| Crystal | System | Method | Remark | Result |
|---|---|---|---|---|
| gas-phase dissociative ionization e⁻ + Zr(MeCp)(OMe) → Zr(MeCp) + OCH3⁺ (rearranged) + 2 e⁻ | - | PBE0-D3(BJ)//ωB97X-D3(BJ) | not checked against measurements; a ground state's spin is unsure | thermochemical threshold energy at 0 K 12.31 eV |
| t-ZrO2 | ruthenium at an interstitial site (Ru_i), with the pure elements as reservoirs | r²SCAN with HSE06 band edges | a lower state may be missing; not checked against measurements | formation energy with Fermi level in mid gap 3.27 eV; most stable charge with Fermi level in mid gap 2 e |